DFT results

U<sub>2</sub>Ta (space group P6/mmm) by PET-MAD-S 1.6 (machine-learned potential) -> formation energy from the elements -0.01 eV/atom